Simulation summary

Within r²SCAN ΔSCF, N on O's site next to a vacancy of O in monoclinic HfO2 (P21/c) (charge +3, on the O site with 3 Hf at 2.04 to 2.14 Å, atom: O with 1 N at 1.53 Å and 2 Hf at 2.06 to 2.17 Å, 1.5 Å from the defect) (remark: such values missed their lab check) is found to have a core-level O 1s binding-energy shift (relative to the same site in the perfect crystal) of 2.11 eV, a core-level O 1s binding-energy shift (relative to the mean over O's sites in the perfect crystal) of 1.87 eV, an initial-state part of the O 1s shift (relative to the same site in the perfect crystal) of 2.22 eV and a final-state (screening) part of the O 1s shift (relative to the same site in the perfect crystal) of -0.11 eV.
An O atom (bonded to 2 Si at 1.64 Å with an angle of 149°; 1.6 Å from the defect's centre; at the Si/SiO2 interface at the channel's lower face) at a Si dangling bond (backed by two Si and one O) (charge 0; spin moment 1 μB; 0.5 Å into the Si from the Si/SiO2 interface at the channel's lower face) in a stack of HfO2/SiO2/Si(001) was studied in r²SCAN ΔSCF on HSE06 geometries (remark: atoms' shifts narrowly missed their lab check; one small model of the interface; the mean of any spin-split line), where its core-level O 1s binding-energy shift (relative to the same atom without the defect) equals -0.09 eV.